Calculated properties

[DFT-LDA] Ti2Ir in I4/mmm: density of states N(E) averaged over approximately EF ± 0.2 eV = 0.427 states/eV per atom, average Fermi velocity = 4.532 10⁵ m/s
[HSE] half-Heusler TaFeSb, biaxially strained by +1.6% in the (111) plane: theoretical smallest valence-to-conduction band gap at the same k-point = 2.387 eV
[Stillinger-Weber (force field)] Cd3Zn2Se2Te3 in Imm2, +1% biaxial strain in the (010) plane: elastic strain energy = 1.551 meV/atom, average in-plane stress (tensile positive) = 0.851 GPa
[GGA-PBEsol] ScAsO3 in R3m, #160: static dielectric constant ε0 = 10